Computed values

1. adsorbate-free Pt (111) facet, surface Pt atom (bonded to 9 Pt, and to N of the adsorbate; 0.2 Å above the adsorbate-free surface's top heavy atom) beside reacted NF3 (split into FN (on Pt) and 2 × F (on Pt)), surface coverage 0.94 nm⁻²: r2SCAN ΔSCF on r2SCAN+rVV10 geometries (remark: its lab check passed, but had no case like this; other products may be lower) BE(Pt 4f7/2) relative to the Fermi edge with single-line experimental calibration 72.58 eV, ΔBE(Pt 4f7/2) vs. the substrate peak 1.51 eV, Pt 4f7/2 BE shift from the substrate line (initial-state part only) 1.12 eV, final-state contribution to the Pt 4f7/2 core-level shift relative to the substrate peak 0.39 eV